DFT results

rearranged NH<sub>2</sub>- and NH-terminated amorphous Si<sub>3</sub>N<sub>4</sub> surface at an adsorbed HF coverage of 3.4 nm⁻², A = 1.16 nm² per surface cell by HSE06//r2SCAN+rVV10 (remark: a rebuilt layer, which a real surface needn't reach; one patch of a glass that a learned potential made; the starting surface has a lower form) → vacuum potential energy step change from the unmodified surface, relative to the deep-slab potential -0.14 eV
GaN(0001) with 75% of the surface Ga atoms terminated by NH<sub>2</sub> and 25% by NH<sub>3</sub>, after replacement of 8.6 NH<sub>2</sub>/nm² with Cl, A = 1.05 nm² per surface cell by RPBE//r2SCAN+rVV10 (remark: the polar slab has an unscreened field) → vacuum potential energy step change from the unmodified surface, relative to the deep-slab potential 1.85 eV
Si(110), with one H on each top Si atom, after replacing 2.4 H per nm² by I, 1.25 nm² cell by RPBE//r2SCAN+rVV10 (remark: r2SCAN+rVV10 missed its lab check on level shifts) → vacuum potential energy step change from the unmodified surface, relative to the deep-slab potential 0.37 eV